Simulation summary

According to r2SCAN+rVV10, the reaction O-Ga(NMe2)2* + H2O → O-Ga(NMe2)(OH)* + HNMe2 (co-reactant's ligand exchange; following O-H* + Ga(NMe2)3 → O-Ga(NMe2)2* + HNMe2; the grafted Ga is bonded to one O and one OH of the surface) on hydroxylated β-Ga2O3(010), with 5.8 terminal OH and 5.8 bridging OH per nm² (1.37 nm² cell) (remark: this method missed its lab check on barriers; a higher saddle may lie on the way; other bonds change too; the path ends above the lowest product, and the step's own rise may be far lower; the saddle covers only a later part of the step) has an energetic span of the reaction path, desorption included (largest rise from any state to a later one) of 0.97 eV.

At the DFT (r2SCAN) level, the F-Zr pair (F_i–Zr_In) in c-indium sesquioxide (energetically preferred configuration in each charge state) (remark: not checked against measurements) shows a minimum principal component of the elastic dipole tensor for q = 0 (positive = expansive) of 2.7 eV, a median of the three elastic dipole tensor eigenvalues for the defect with charge 0 (positive when the crystal tends to expand) of 6.6 eV and a largest principal value of the elastic dipole tensor in charge state 0 (positive for lattice expansion) of 7.1 eV.

According to DFT (r2SCAN), a Ga atom (with a share of the trapped electrons; neighbours O at 1.84, 1.89 and 1.92 Å; nearest metal Ga at 2.38 Å; 2.28 Å from the defect) at interstitial H (charge -1; as a hydroxyl; nearest metals Ga at 2.3 Å, Ga at 2.4 Å, Ga at 2.6 Å, Ga at 2.7 Å and Zn at 3.1 Å) in amorphous GaZnO_x (Ga/Zn = 5/1) (remark: such values missed their lab check; a learned potential made the glass; metals trap two of the electrons) has a C_Q(⁷¹Ga) of -28.5 MHz and an EFG tensor asymmetry of 0.52.

According to r2SCAN+rVV10, strontium and germanium co-doped GaN, hexagonal BN-like polymorph with planarity enforced, 4.17% and 4.17% of cation sites respectively (no applied stress, one SQS realization with cell contents Ga44Sr2Ge2N48) (remark: not checked against measurements) has a cell length a of 3.342 angstrom and a c lattice parameter of 4.707 angstrom.

At the PBEsol on r2SCAN geometries level, one impact of a neutral 35 eV Ar atom on clean (0001)-oriented ruthenium surface (impacting along the normal, in-plane distances 0.77 Å from the uppermost Ru and 1.30 Å from an Ru 2.0 Å below the top, at 0 K, when the force on the projectile peaks) (remark: not checked against measurements; one trajectory, not a mean) shows a relative potential energy (reference: substrate at rest, projectile far from the surface) of 20.00 eV.

According to PBEsol on r2SCAN geometries, a recoiling O atom in Si2N2O (sinoite structure, axes c < b < a, bonded to 2 Si, 200-atom cell at 0 K, kicked about 3° off [100], 18° from pointing at a bonded neighbour, on a line that passes 0.5 Å from the Si atom 1.6 Å ahead, one trajectory after a recoil of 35.7 eV) (remark: not checked against measurements) has a max. PE over trajectory frames (perfect lattice taken as zero) of 25.97 eV.

According to r2SCAN+rVV10, a 3-atom Mn cluster adsorbed on Si(111) whose top Si atoms each carry one CH3 (energetically best mounded or standing shape) (remark: the heaped form may be barely stable, or a saddle) has a shortest intracluster Mn–Mn distance of 2.78 angstrom, a nearest-neighbor distance to a surface H atom of 3.06 angstrom, a cluster charge by Bader (QTAIM) partitioning of 0.08 e, a μ_spin(cluster), Hirshfeld of 14.8 μB and an adhesion energy of the cluster to the support, without cluster relaxation energy (positive = attractive) of 0.29 eV.

According to DFT (PBEsol), the band of the antisymmetric Hf-O stretch of O bonded to C and Hf (mixed with the O-C stretch of CH3 bonded to O; one mode per cell) at the reacting site before the step O-H* + O-Hf(OMe)3* → (O)2Hf(OMe)2* + MeOH (earlier: Hf(OMe)4 monomer binds at O-H and loses OMe as MeOH) on amorphous SiO2 with 4.1 OH/nm² (cell area 1.5 nm²) (remark: not checked against measurements; one small patch, and a learned potential made the glass; less sure, as it couples to atoms that were held; rough, from few k-points) has an absolute IR intensity A per cell (E ∥ surface, both directions summed) of 59 km/mol.

According to optB88-vdW on rev-vdW-DF2 geometries, an ordered monolayer of the phosphonic acid C11H25O3P (R-PO(OH)2 → RPO3H* + H*, R = undecyl, H* on a surface anion) on unpassivated (10-10) face of wurtzite ZnO (molecules packed at 2.98 per nm², 1 to a cell) (remark: not checked against measurements) has a grafting energy per molecule from the vapour onto the ungrafted surface (favourable when negative) of -4.45 eV.

According to LC-ωPBE-D3(BJ)/SMD//B3LYP-D4, the aqueous cleavage of the Si-Si bond of Si(OH)-Si at a corner of a ten-atom cage cut from silicon and capped with H, as on a (111) face (a cluster model of silicon) by water (helped by NH3) (explicit solvation by 3 extra waters, 1 molar etchant, direct channel, not via an adduct) (remark: this method missed its lab check) has a ΔG‡(25 °C, largest rise from reactants or any earlier minimum) of 68.0 kJ/mol and a log10 of the reaction rate per bond in 1/s from the Eyring equation at 25 °C with 1 M etchant of 0.9.

According to DFT (r2SCAN), Co at the Mo(110)/Ru(0001) coincidence interface (areal solute density 1/1.05 nm⁻², commensurate 15:16 surface cells, θ = 24.7°, ε(Ru) = 3%, 0.9%) (remark: this method missed its lab check; an idealized interface, with no sites tried inside the Ru) has a Rice-Wang ΔW_sep per solute, solute retained on the cleaved Mo surface (< 0 embrittling) of -0.08 eV and a W_sep(segregated) − W_sep(clean), solute on the Mo free surface of -0.01 J m⁻².

At the PBEsol (partly with r2SCAN force constants) + T-matrix level, W incorporated on the Si sublattice (W_Si) in 3C-silicon carbide (charge state 0, 2 unpaired spins) (remark: not checked against measurements; leaves out scattering by the defect's spin or reorientation; from a small supercell, whose images affect the defect strongly; the force constants are rough; sensitive to a small gap between the defect's levels) shows a lowest resonant phonon-scattering frequency, sharp or broad, from the scattering phase shifts of 2.9 THz.

At the ωB97M-V/SMD//B3LYP-D4 level, the second transition state in the aqueous oxidation of the Si-H bond of Si-H at a corner of a ten-atom cage cut from silicon and capped with H, as on a (111) face (a cluster model of silicon) by H2O2 with NH3 (3 further explicit waters, etchant at 1 mol/L, its parts already together, multistep oxidation; at this point: H-O forms, Si-H breaks, O-O breaks and H transfer) (remark: probably too high, as this functional overestimates saddles with a long O-O bond) shows a Wiberg bond order (WBO) of the silicon–hydrogen bond to the leaving group of 0.59, an IAO net charge q(Si) of the central atom of 0.42 e and an IAO partial charge of the leaving hydrogen atom of -0.08 e.

At the rev-vdW-DF2 on r2SCAN+rVV10 geometries level, lone yttrium adatom on suspended monolayer 1H-MoSe2 with one Mo vacancy and its entire first Se coordination shell of six atoms also vacant (remark: not checked against measurements; the empty opening is metastable; leaving the opening costs more; this method shows no barrier at that structure) shows a permeation barrier across the sheet, referenced to the landing site of -0.02 eV.

At the HSE06-D3(BJ) on r2SCAN+rVV10 geometries level, monolayer SnSSe on monolayer ZrSe2, S-Sn-Se from the bottom, in AbC AbC stacking (stacking sequence read from the bottom up, capital letters denote anions, lattice-matched by strain) (remark: not checked against measurements) shows a potential step ΔV (upper minus lower vacuum) of 262.4 mV.

According to ωB97M-V//ωB97X-D3(BJ), the gas-phase protolysis SiBr4 + (CH3)2NNH2 → SiBr3NHN(CH3)2 + HBr has a ΔH_r(T = 298 K) of -2.0 kJ/mol, a reaction free energy ΔG at 100 °C and 1 bar of 3.8 kJ/mol, a reaction free energy ΔG at 200 °C and 1 bar of 5.9 kJ/mol, a reaction free energy ΔG at 300 °C and 1 bar of 7.9 kJ/mol and a reaction free energy ΔG at 400 °C and 1 bar of 9.9 kJ/mol.

According to r2SCAN+rVV10, the reaction As-As + HCl → As-Cl + H-As of one molecule with one As-As bond in As2Se3 with an amorphous structure (at one typical 2.52 Å bond, attacked As bonded to 2 Se and 1 As, leaving As bonded to 2 Se and 1 As at 93° and 106° to the bond) (remark: a learned potential made the glass; other bonds change too; the highest of 4 saddles; rough, as the saddle's unstable mode wasn't resolved) has a zero-point energy correction to the transition-state energy relative to the free gas and the empty glass of -0.01 eV.

According to transition-state theory on PBEsol with r2SCAN+rVV10's prefactor, isolated Mn(ads) at step B (triangular microfacet) of Re(0001) (remark: the same calculation in r2SCAN+rVV10 missed its lab check on barriers) has a terrace site-to-site jump frequency per path at 25 °C of 6.9e+10 s⁻¹.

According to DFT (r2SCAN), an extra C atom in amorphous W2C (in one cell, at the highest saddle of the easiest endless path, with nearby atoms C 1.90, C 1.91, W 2.04, W 2.07, W 2.16, W 2.21, W 2.48 Å away) (remark: a learned potential made the glass) has an imaginary frequency of C with host atoms frozen, lowest of three modes of 349 1/cm, a C vibrational frequency (host atoms fixed, middle of three modes) of 557 1/cm and a ν_max of the three C modes (host fixed) of 780 1/cm.

At the DFT (r2SCAN) level, C on Al's site next to Zn on Al's site in α-Al2O3 (R-3c) (charge +1, C1 symmetry, atom: the defect's C, with 3 O as neighbours) shows an on-site IFC along the stiffest principal axis (rest of the lattice fixed) of 70.6 eV/Å², an on-site force constant along the intermediate principal axis (all other atoms fixed) of 64.4 eV/Å² and a minimum principal value of the onsite force-constant tensor Φ_ii (all other atoms clamped) of 23.1 eV/Å².

At the r2SCAN+rVV10 level, a freestanding (011)-oriented ZrO2 thin film 8 cation layers thick, cut from the ferroelectric orthorhombic Pca2_1 phase (polar c axis, bare surfaces) (remark: not checked against measurements; it may have no barrier to the lower form; only metastable) shows a projection of the mid-slab polar displacement onto its bulk direction, normalized by the bulk magnitude of 48 %, a magnitude of the cation off-centring relative to the anions, parallel to the surface, at the centre of the film of 0.147 angstrom and a relative cation–anion displacement at the centre of the film (positive for cations shifted towards the positive surface) of 0.052 angstrom.

At the r2SCAN+rVV10//rev-vdW-DF2 level, SiH4 adsorbed on Si-terminated PtSi(011) (axes b < a < c) precovered with 3.8 CH2CHCH2 per nm² (1.58 nm² cell) (remark: the same calculation in rev-vdW-DF2 missed its lab check on clean surfaces) shows a chemisorption or physisorption energy (negative if bound) of -0.28 eV and a change in adsorbate binding energy from the clean surface (positive = weakened, negative = strengthened) of -0.04 eV.

According to DFT (r2SCAN), a Si vacancy with added H near the interface of HfO2/SiO2 on Si(001) (3.0 Å deep in Si, interface 1, top SiO2/Si(001) interface) (remark: one site in one model; a nearby site is lower; a lower state of another sort isn't counted; not checked against measurements) has a binding energy ΔE_b at E_F − E_V(Si) = 0 (reference: H interstitial 6.5 Å into the Si, positive for a bound state) of 2.01 eV and a H binding energy referenced to an interstitial site 6.5 Å inside the Si (Fermi level at the center of the Si bandgap, positive if favorable) of 2.39 eV.

At the PBEsol on rescaled r2SCAN geometries level, a substrate-free layer, 1.85 nm thick, parallel to the (111) plane of TiAl (titanium aluminide) (P4/mmm, no. 123) (orientations relative to the four-atom cell axes, thickness of 8 atomic planes, conduction along [11-2] at 300 K) (remark: not checked against measurements; a lower magnetic state may have been missed; functionals differ widely on its moments) shows a ballistic conductance per width G/W at -0.2 eV relative to the Fermi level of 12.2 G₀/nm, a ballistic conductance per width G/W at -0.1 eV relative to the Fermi level of 12.2 G₀/nm, a ballistic conductance per width G/W at +0.1 eV relative to the Fermi level of 11.8 G₀/nm and a ballistic conductance per width G/W at +0.2 eV relative to the Fermi level of 11.5 G₀/nm.